La-doped polar orthorhombic HfO2 (Pca2₁) with La on 6.25% of cation sites and charge-compensating vacancies on 1.56% of O sites (Hf30La2O63 SQS supercell, one configuration, matched to the polar phase's (001) plane at 0% biaxial strain, own lowest-energy orientation) was studied in r2SCAN+rVV10, where its cell volume divided by the number of cation sites equals 33.78 Å^3 and its average in-plane stress (positive = tensile, negative = compressive) equals 0.0 GPa.